| crystal | space group | system | theory | result |
|---|---|---|---|---|
| monoclinic Ba2Al3InSe4Te4 | Pm | - | DFT (PBEsol) | bulk modulus 25 GPa |
| CaGa2SiPN3 | Cm | - | DFT (PBEsol) | mean electron effective mass 0.24 m_e |
| tetragonal BaMgO2 | P4/nmm | - | r2SCAN+rVV10 | computed band gap 3.13 eV |
| rhombohedral MgSnBr6 | R-3 | +3% biaxial strain in the (0001) plane | r2SCAN meta-GGA | lattice constant a 6.849 Å; lattice constant c 17.77 Å; density 4.296 g/cm³; mean distance to the nearest neighbour 2.657 Å; shortest distance from Sn to its first shell of neighbours 2.649 Å; longest distance from Sn to its first shell of neighbours 2.649 Å |